Computed values

* Ta5TiSi8 (space group Amm2): PET-OMAD-S (machine-learned potential) incompressibility 168 GPa